Computed values

ordered Ga₀.₇₅Al₀.₂₅Sb₀.₅As₀.₅ (Pm, no. 6) | PBE0 (remark: doubtful: it includes the strain energy of another functional's geometry) | mixing energy relative to Ga₃AlAs₄ and Ga₃AlSb₄ in the Pm structure: 24.02 meV per atom